Computed values

## Sc8P3Te4S (space group R-3m)
r2SCAN meta-GGA results
imaginary part of the interband dielectric function at 3 eV: 7.4
imaginary part of the interband dielectric function at 5 eV: 8.9

## Zn6Au5Ag (space group No. 65)
r2SCAN meta-GGA results
imaginary part of the interband dielectric function at 3 eV: 9.7
imaginary part of the interband dielectric function at 5 eV: 3.4

## Hf4IrGa3 (space group Pmm2)
r2SCAN meta-GGA results
imaginary part of the interband dielectric function at 3 eV: 12
imaginary part of the interband dielectric function at 5 eV: 10

## YNi (space group Cmcm)
r2SCAN meta-GGA results
imaginary part of the interband dielectric function at 0.5 eV: 36
imaginary part of the interband dielectric function at 0.75 eV: 29
imaginary part of the interband dielectric function at 1 eV: 37
imaginary part of the interband dielectric function at 1.25 eV: 32
imaginary part of the interband dielectric function at 1.5 eV: 28
imaginary part of the interband dielectric function at 2 eV: 19

## Hf2CN (space group No. 166)
r2SCAN meta-GGA results
imaginary part of the interband dielectric function at 3 eV: 3.4
imaginary part of the interband dielectric function at 5 eV: 6.8

## SrCaSbF2 (space group I4mm)
r2SCAN meta-GGA results
imaginary part of the interband dielectric function at 0.5 eV: 0.19
imaginary part of the interband dielectric function at 0.75 eV: 0.06
imaginary part of the interband dielectric function at 1 eV: 0.03
imaginary part of the interband dielectric function at 1.25 eV: 0.02
imaginary part of the interband dielectric function at 1.5 eV: 0.03
imaginary part of the interband dielectric function at 2 eV: 0.04

## Ag2PtY5 (space group No. 55)
r2SCAN meta-GGA results
imaginary part of the interband dielectric function at 0.5 eV: 57
imaginary part of the interband dielectric function at 0.75 eV: 50
imaginary part of the interband dielectric function at 1 eV: 36
imaginary part of the interband dielectric function at 1.25 eV: 27
imaginary part of the interband dielectric function at 1.5 eV: 22
imaginary part of the interband dielectric function at 2 eV: 14

## Fe6GeSi (space group No. 123)
r2SCAN meta-GGA results
imaginary part of the interband dielectric function at 3 eV: 14
imaginary part of the interband dielectric function at 5 eV: 6.8

## Al2Zn2Sc (space group No. 139)
r2SCAN meta-GGA results
imaginary part of the interband dielectric function at 3 eV: 22
imaginary part of the interband dielectric function at 5 eV: 8.1

## Zn5Y2Ge (space group No. 63)
r2SCAN meta-GGA results
imaginary part of the interband dielectric function at 0.5 eV: 50
imaginary part of the interband dielectric function at 0.75 eV: 45
imaginary part of the interband dielectric function at 1 eV: 31
imaginary part of the interband dielectric function at 1.25 eV: 33
imaginary part of the interband dielectric function at 1.5 eV: 25
imaginary part of the interband dielectric function at 2 eV: 21

## Au4Y3Ge2Si2 (space group No. 71)
r2SCAN meta-GGA results
imaginary part of the interband dielectric function at 0.5 eV: 44
imaginary part of the interband dielectric function at 0.75 eV: 19
imaginary part of the interband dielectric function at 1 eV: 23
imaginary part of the interband dielectric function at 1.25 eV: 18
imaginary part of the interband dielectric function at 1.5 eV: 22
imaginary part of the interband dielectric function at 2 eV: 21

## HfZrPd4Zn2 (space group P4/mmm)
r2SCAN meta-GGA results
imaginary part of the interband dielectric function at 3 eV: 11
imaginary part of the interband dielectric function at 5 eV: 11

## MgPd6As2 (space group C2/m)
r2SCAN meta-GGA results
imaginary part of the interband dielectric function at 0.5 eV: 81
imaginary part of the interband dielectric function at 0.75 eV: 54
imaginary part of the interband dielectric function at 1 eV: 42
imaginary part of the interband dielectric function at 1.25 eV: 27
imaginary part of the interband dielectric function at 1.5 eV: 18
imaginary part of the interband dielectric function at 2 eV: 13

## Ir3Rh2Y2B4 (space group No. 69)
r2SCAN meta-GGA results
imaginary part of the interband dielectric function at 0.5 eV: 24
imaginary part of the interband dielectric function at 0.75 eV: 14
imaginary part of the interband dielectric function at 1 eV: 17
imaginary part of the interband dielectric function at 1.25 eV: 28
imaginary part of the interband dielectric function at 1.5 eV: 24
imaginary part of the interband dielectric function at 2 eV: 23

## Al4ZnHf (space group No. 65)
r2SCAN meta-GGA results
imaginary part of the interband dielectric function at 0.5 eV: 54
imaginary part of the interband dielectric function at 0.75 eV: 50
imaginary part of the interband dielectric function at 1 eV: 40
imaginary part of the interband dielectric function at 1.25 eV: 39
imaginary part of the interband dielectric function at 1.5 eV: 46
imaginary part of the interband dielectric function at 2 eV: 42

## In3Pt2Ti3 (space group No. 189)
r2SCAN meta-GGA results
imaginary part of the interband dielectric function at 3 eV: 14
imaginary part of the interband dielectric function at 5 eV: 12